{"formula": "PbSnBi₂", "sg": "R3m", "case": "at 6 GPa", "xc": "r²SCAN", "remark": "doubtful", "mean Fermi velocity ⟨v_F⟩ [10⁵ m/s]": 10.34}